Simulation summary

Crystal  Space group  Functional  Result
YCoNi₄  P6/mmm  DFT (r2SCAN)  maximum atomic magnetic moment μ_max 1.90 Bohr magnetons; saturation magnetic polarisation J_s 0.47 T; absolute value of the spin polarization at E_F 59 %; magnetic energy difference ΔE = E_other − E_FM (lowest-energy other order) 23 meV per magnetic atom
SrCrHO₂  C222₁  DFT (PBE)  net spin moment 0.00 μB/atom
ordered CrAs₀.₅P₁.₅  Pm  r²SCAN+rVV10  crystal density 4.82 g/cm3; energy relative to the most stable decomposition products 32 meV/atom; E_coh 3.92 eV/atom
Rh₄TlAs₃  Imm2  DFT (r2SCAN)  net spin moment 0.00 μB/atom